First-principles data

ScAlPb4Nb2O12 (space group Amm2, orthorhombic)
functional: DFT (PBE)
remark: doubtful
hole effective mass (harmonic mean over directions): 0.534 m0

HfSSe (space group P3m1), sheet, 1 layer
functional: PBE+D3(BJ)
hole effective mass (harmonic mean over directions): 0.205 m0

Hf2SiGeO8 (space group P-1, triclinic)
functional: DFT (PBE)
hole effective mass (harmonic mean over directions): 2.077 m0
enthalpy of mixing ΔH_mix from the C2/m end members Hf3GeO8 and Si3GeO8: 64.46 meV atom⁻¹

Li3PSe2S2 (space group Fmm2)
functional: PBE+D3(BJ)
hole effective mass (harmonic mean over directions): 0.957 m0
enthalpy of mixing ΔH_mix from the I-42m end members Li3PS4 and Li3PSe4: 4.207 meV atom⁻¹

In8AlGa3P12 (space group P1)
functional: PBE+D4
hole effective mass (harmonic mean over directions): 0.168 m0

brucite MgH2O2 (space group P-3m1, trigonal), nanosheet, 2 layers
functional: rev-vdW-DF2
hole effective mass (harmonic mean over directions): 1.036 m0

alpha-SnSe (space group Pnma), sheet, 1 layer
functional: rev-vdW-DF2
remark: doubtful
hole effective mass (harmonic mean over directions): 0.126 m0

In2TaVO8 (space group Amm2, orthorhombic)
functional: LDA+U
remark: doubtful
hole effective mass (harmonic mean over directions): 2.268 m0

ordered K1.5Na0.5Ga3 (space group I4mm, tetragonal)
functional: DFT (PBE)
hole effective mass (harmonic mean over directions): 0.558 m0

Cs2FI (space group P4/mbm, tetragonal)
functional: WC
hole effective mass (harmonic mean over directions): 0.850 m0

ZnCdSi2O6 (space group Cm, monoclinic)
functional: DFT (PBEsol)
remark: doubtful
hole effective mass (harmonic mean over directions): 0.878 m0

Ga8Te4Se3S (space group P3m1, trigonal)
functional: PBE+D3(BJ)
remark: doubtful: the gap is so narrow that the bands may be inverted
hole effective mass (harmonic mean over directions): 0.109 m0

In3Al3Sb2PAs3 (space group P31m, trigonal)
functional: DFT (PBEsol)
hole effective mass (harmonic mean over directions): 0.128 m0
polycrystalline shear modulus in the Voigt-Reuss-Hill approximation: 29.05 GPa
E_Hill: 74.95 GPa
maximum zone-centre phonon frequency ω_max of the modelled cell: 395.5 cm-1
enthalpy of mixing ΔH_mix from the P3m1 end members InAlPAs and InAlSbAs: -9.612 meV atom⁻¹
Voigt-Reuss-Hill Poisson ratio ν_VRH: 0.290

SnPtS2Se2 (space group Pm, monoclinic), nanosheet, 1 layer
functional: DFT-LDA
hole effective mass (harmonic mean over directions): 0.408 m0

K3NaTe2O8 (space group P-3m1, trigonal)
functional: DFT (PBEsol)
remark: doubtful
hole effective mass (harmonic mean over directions): 2.968 m0

KTl2Bi3S6 (space group C2/m)
functional: DFT-LDA
hole effective mass (harmonic mean over directions): 0.321 m0
maximum zone-centre phonon frequency ω_max of the modelled cell: 247.5 cm-1

PbHfSi3O9 (space group P-6c2, hexagonal)
functional: DFT-LDA
hole effective mass (harmonic mean over directions): 1.136 m0

CdCl2 (space group P-4m2, tetragonal), nanosheet, 2 layers
functional: r²SCAN+D3(BJ)
hole effective mass (harmonic mean over directions): 1.424 m0

Al5Ga3C2O8 (space group P1, triclinic)
functional: DFT (PBEsol)
remark: doubtful
hole effective mass (harmonic mean over directions): 4.118 m0

Cs2Pb2Cl3Br3 (space group Amm2, orthorhombic)
functional: DFT (PBE)
hole effective mass (harmonic mean over directions): 0.274 m0

Al2In4P2As3Sb (space group P1, triclinic)
functional: PBEsol+D3
hole effective mass (harmonic mean over directions): 0.136 m0
enthalpy of mixing ΔH_mix from the Cm end members Al6P2As3Sb and In6P2As3Sb: -7.046 meV atom⁻¹

stannite Cu2ZnGeS4
functional: DFT (PBE)
hole effective mass (harmonic mean over directions): 0.283 m0

Cs2PtCl3Br3 (space group R3m)
functional: r²SCAN+D3(BJ)
remark: doubtful
hole effective mass (harmonic mean over directions): 1.878 m0

HfGe2Si3N8 (space group Cm, monoclinic)
functional: DFT-LDA
hole effective mass (harmonic mean over directions): 0.688 m0

3R-MoS2 (space group R3m, rhombohedral), nanosheet, 4 layers
functional: r²SCAN+rVV10
hole effective mass (harmonic mean over directions): 0.676 m0

CsKB6H6 (space group F-43m, cubic)
functional: PBE+D3(BJ)
remark: doubtful
hole effective mass (harmonic mean over directions): 3.663 m0

Ge3Sb2Se3Te3 (space group Cm, monoclinic)
functional: r2SCAN meta-GGA
hole effective mass (harmonic mean over directions): 0.223 m0

Mg2SiGeO6 (space group R3, rhombohedral)
functional: revPBE+D3
hole effective mass (harmonic mean over directions): 2.222 m0

W2CrMoO12 (space group Cm)
functional: DFT-LDA
remark: doubtful
hole effective mass (harmonic mean over directions): 1.657 m0

InAlO3 (space group Cm)
functional: vdW-DF-C09
remark: doubtful
hole effective mass (harmonic mean over directions): 3.284 m0

SbI3Cl3F5 (space group P1)
functional: DFT-LDA
hole effective mass (harmonic mean over directions): 4.473 m0

Bi4S3Se3 (space group C2/m)
functional: PBE+D3(BJ)
remark: doubtful: the gap is so narrow that the bands may be inverted
hole effective mass (harmonic mean over directions): 0.152 m0